[r2SCAN] SrTlGaP2 (space group C2/m): density = 5.625 g/cm³, mean distance to the nearest neighbour = 2.592 Å, lattice constant a = 17.72 Å, lattice constant b = 4.036 Å, lattice constant c = 7.064 Å, β of the conventional cell = 98.00 °